- (101)-oriented SiO$_2$ in the α-cristobalite phase with a surface NH$_2$ concentration of 4.9/nm², reaction N-H* + Hf(NEtMe)4 → N-Hf(NEtMe)3* + HNEtMe (first ligand exchange), A = 1.63 nm² per surface cell: RPBE//r2SCAN+rVV10 (remark: r2SCAN+rVV10 missed its lab check on barriers; the surface is metastable, as it has a lower form) activation barrier (from the adsorbed state) 1.19 eV, transition-state energy (relative to the separated reactants) 1.83 eV, reverse barrier (from the adsorbed products) 0.41 eV, overall barrier (largest rise from any state to a later one, desorption included) 1.83 eV
- reaction Co(EtCp)* + O* → Co* + cyclo[C(CH2CH3)(O)CHCHCHCH]* on Co(0001): harmonic transition-state theory on r2SCAN+rVV10//rev-vdW-DF2 (remark: the same calculation in rev-vdW-DF2 missed its lab check on barriers; its magnetic state may differ from rev-vdW-DF2's; a lower path, on which other bonds change too, may exist) log10 of the forward rate constant in s⁻¹ (200 °C, per site at unit coverages) -9.2, log10 of the forward rate constant in s⁻¹ (300 °C, per site at unit coverages) -5.4, log10 of the forward rate constant in s⁻¹ (400 °C, per site at unit coverages) -2.8, log10 of the backward rate constant in s⁻¹ (300 °C, per site at unit coverages) 2.6
- aniline adsorbed on Si(110), with one H on each top Si atom, 0.80 intact molecules per nm²: r2SCAN+rVV10 net Bader charge on the adsorbate 0.02 e, vacuum level shift on adsorption 0.15 eV
- charge-compensated V-doped monoclinic HfO$_2$ (P21/c) with V on 12.5% of the metal sites and metal vacancies on 3.12% of the metal sites, zero stress, one Hf$_{27}$V$_4$O$_{64}$ special quasirandom structure (SQS): DFT (PBEsol) mean static permittivity (at fixed strain) 20.6, lowest principal static permittivity (at fixed strain) 17.0, middle principal static permittivity (at fixed strain) 21.5, highest principal static permittivity (at fixed strain) 23.3
- β-Si3N4(0001) with 6.0 OH and 6.0 NH per nm², reaction N-H* + Hf(OtBu)4 → N-Hf(OtBu)3* + tBuOH (Hf(OtBu)4 = tetrakis(tert-butoxo)hafnium), 1.50 nm² cell, gas at 10 Pa: transition-state theory on r2SCAN+rVV10 (remark: this method missed its lab check on sticking probabilities; a higher saddle may lie on the way; the slab has a lower form; with estimated vibrations) log10 of the prefactor of the reaction from the adsorbed state in s⁻¹ (250 °C) 10.7, log10 of the rate constant of the reaction from the adsorbed state in s⁻¹ (250 °C) -4.6
- Si$_3$N$_4$/Si(001) stack, Si atom (bonded to 1 H at 1.50 Å and 3 Si at 2.36 to 2.40 Å; bonded to the added H; 2.4 Å into the Si from the interface) at a Si vacancy with added 2 H (charge +1; spin moment 1 μB; 3.8 Å into the Si from the interface) in a stack: HSE06 hybrid DFT (remark: one small model of the interface) intrinsic-atomic-orbital (IAO) charge of Si (ground state) -0.03 e
- a-InGaZnO$_4$ (cooling rate 3 K/ps), O atom (bonded to 1 In, 1 Ga and 2 Zn; 3.51 Å from the defect) at an O vacancy (charge 0; the missing O was bonded to 2 Ga and 2 Zn; nearest metals Ga at 1.5 Å, Zn at 1.8 Å, Zn at 1.9 Å, Ga at 2.4 Å and Zn at 3.5 Å): LAK on r2SCAN geometries (remark: such values missed their lab check; a learned potential made the glass) quadrupole coupling C_Q of ¹⁷O 2.43 MHz
- Pbcn-phase HfO$_2$ with Ti substituting 12.5% of the cations, zero stress, one Hf$_{28}$Ti$_4$O$_{64}$ special quasirandom structure (SQS): r2SCAN+rVV10 (remark: not checked against measurements) energy relative to the polar Pca21 phase 23.9 meV per formula unit